{"formula": "cubic BN", "sg": "F-43m", "case": "Fe dopant on a B site (FeB), 0 charge state, S = 5/2, nearly tetrahedral (Td) symmetry", "xc": "r²SCAN on HSE06 geometries", "net spin on all the B atoms [electrons]": 0.17, "net spin on all the Fe atoms [electrons]": 3.79, "net spin on all the N atoms [electrons]": 1.03}
{"formula": "zircon-type HfSiO4", "case": "H-B pair (H_i–B_Si), charge state -1, total spin 1/2, approximate point group C1", "xc": "r²SCAN on HSE06 geometries", "remark": "this charge is never the stable one", "net spin on all the B atoms [electrons]": 0.43, "net spin on all the H atoms [electrons]": 0.00, "net spin on all the Hf atoms [electrons]": 0.09, "net spin on all the O atoms [electrons]": 0.33, "net spin on all the Si atoms [electrons]": 0.14}